Q: What does DFT-r2SCAN give for Au$_{4}$In$_{3}$Sb (Cmmm) (remark: doubtful: the cells may differ in a second way, such as a distortion that only some of them made, so their differences needn't come from the stated change)?
A: The energy relative to the I4/mmm ordering is 9.066 meV atom⁻¹.